Ti2TaN3 (space group Immm) was studied in HSE06 hybrid DFT, where its density of states N(E) averaged over approximately E_F ± 0.2 eV equals 0.347 states/eV per atom.
InZrSe (space group P4/nmm) was studied in r2SCAN meta-GGA, where its density of states N(E) averaged over approximately E_F ± 0.2 eV equals 0.452 states/eV per atom.
CuAu3 (space group I4/mmm) (-2.4% (100) biaxial strain) was studied in DFT (PBEsol), where its density of states N(E) averaged over approximately E_F ± 0.2 eV equals 0.289 states/eV per atom, its Fermi-surface average of v_F equals 10.87 10⁵ m/s, its elastic strain energy equals 4.095 meV atom⁻¹ and its mean biaxial stress (tension positive) equals -2.119 GPa.
Within DFT (PBEsol), CuIr2Ta (space group I4/mmm) (under biaxial strain of +1.6% in the (001) plane, other dimensions fixed) is found to have a density of states N(E) averaged over approximately E_F ± 0.2 eV of 0.545 states/eV per atom, a Fermi-surface average of v_F of 5.214 10⁵ m/s, an elastic strain energy of 12.98 meV atom⁻¹ and a mean biaxial stress (tension positive) of 8.754 GPa.
TiIrGe (space group P-6m2) was studied in TPSS, where its density of states N(E) averaged over approximately E_F ± 0.2 eV equals 0.650 states/eV per atom and its Fermi-surface average of v_F equals 4.378 10⁵ m/s.
Within DFT (PBEsol), TiZrBSe (space group R3m) is found to have a density of states N(E) averaged over approximately E_F ± 0.2 eV of 0.497 states/eV per atom, a Fermi-surface average of v_F of 3.595 10⁵ m/s, a G_H of 101.1 GPa, a Young's modulus (Voigt–Reuss–Hill average) of 245.7 GPa, an elastic constant C11 of 251.7 GPa and an elastic constant C12 of 81.42 GPa.
Within DFT-LDA, BiAl2SbTe4 (space group P2/m) (under an applied pressure of 2 GPa) is found to have a density of states N(E) averaged over approximately E_F ± 0.2 eV of 0.435 states/eV per atom.
V2HfC (space group Cmmm) was studied in WC, where its density of states N(E) averaged over approximately E_F ± 0.2 eV equals 0.830 states/eV per atom and its Fermi-surface average of v_F equals 2.537 10⁵ m/s.
TaHf2Se3Te3 (space group P3m1) was studied in HSE06+D3(BJ), where its density of states N(E) averaged over approximately E_F ± 0.2 eV equals 0.330 states/eV per atom.
LiTi2As3 (space group P-4m2) was studied in DFT-LDA, where its density of states N(E) averaged over approximately E_F ± 0.2 eV equals 0.503 states/eV per atom.
PtIr3Ge4 (space group P4/mmm) was studied in LAK, where its density of states N(E) averaged over approximately E_F ± 0.2 eV equals 0.571 states/eV per atom.
Within vdW-DF3-opt1, LiSr2Si (space group Amm2) is found to have a density of states N(E) averaged over approximately E_F ± 0.2 eV of 0.757 states/eV per atom and a Fermi-surface average of v_F of 2.581 10⁵ m/s.
GaCu2TiLa (space group I-4m2) was studied in optB86b-vdW, where its density of states N(E) averaged over approximately E_F ± 0.2 eV equals 0.870 states/eV per atom.
Heusler GaMnCo2 was studied in vdW-DF-cx, where its density of states N(E) averaged over approximately E_F ± 0.2 eV equals 0.584 states/eV per atom, its Fermi-surface average of v_F equals 1.852 10⁵ m/s, its near-E_F spin polarization equals 73.30 % and its maximum site-projected spin moment equals 2.694 Bohr magnetons. In the lab, it shows an ordered moment of 3 μB (L21, for Mn).
ordered Mn2In0.5Al0.5 (space group Cmmm) was studied in optB88-vdW, where its density of states N(E) averaged over approximately E_F ± 0.2 eV equals 1.002 states/eV per atom.
In4P3N (space group R3m) was studied in HSE06 hybrid DFT, where its density of states N(E) averaged over approximately E_F ± 0.2 eV equals 0.029 states/eV per atom.
Within r2SCAN+SOC, GaTiSb (space group P4/nmm) is found to have a density of states N(E) averaged over approximately E_F ± 0.2 eV of 0.803 states/eV per atom.
Within DFT-LDA, Zn2Cu2CaB (space group P4/mmm) (cell parameters taken from CaRu2Zn2B) is found to have a density of states N(E) averaged over approximately E_F ± 0.2 eV of 0.276 states/eV per atom.
WGeSi (space group C2/c) was studied in HISS, where its density of states N(E) averaged over approximately E_F ± 0.2 eV equals 0.264 states/eV per atom.
Within DFT-LDA, Sc2TiN2 (space group Immm) is found to have a density of states N(E) averaged over approximately E_F ± 0.2 eV of 0.567 states/eV per atom.
Cu5Rh (space group Cmmm) (shear strain of +3.6% between the [100] and [001] directions) was studied in DFT (PBEsol), where its density of states N(E) averaged over approximately E_F ± 0.2 eV equals 0.482 states/eV per atom, its elastic strain energy equals 4.443 meV atom⁻¹ and its shear stress equals 3.292 GPa.
Within MN15-L, AgPtSrGe2 (space group I-4m2) is found to have a density of states N(E) averaged over approximately E_F ± 0.2 eV of 0.461 states/eV per atom.
Within rVV10, Hf3Se2 (space group I4/mmm) is found to have a density of states N(E) averaged over approximately E_F ± 0.2 eV of 0.333 states/eV per atom.
Within LAK, MoRu (space group P4/nmm) is found to have a density of states N(E) averaged over approximately E_F ± 0.2 eV of 1.021 states/eV per atom and a Fermi-surface average of v_F of 3.471 10⁵ m/s.